Computed values

We ran DFT-r2SCAN on AuScO2 (space group No. 166) (on the lattice of AgScO2) and found that its hole mass (harmonic mean over directions) is 0.412 m_e, its shear modulus (Hill average) is 48.48 GPa, its Young's modulus (Hill average) is 131.1 GPa, its elastic constant C11 is 218.9 GPa and its elastic constant C12 is 77.49 GPa.
We ran DFT (LDA) on La2Pd4Al3Si (space group P-4m2) (+2.4% biaxial strain in the (100) plane) and found that its density of states within about 0.2 eV of the Fermi level is 0.649 states/eV per atom.
We ran DFT-r2SCAN on Sr6TeS4Se (space group No. 12) (remark: doubtful) and found that its mean electron effective mass is 0.41 electron masses.
When Ga3BPAs2Sb (space group No. 1) is calculated with DFT-HSE06 (remark: doubtful), the mean electron effective mass is 0.19 electron masses.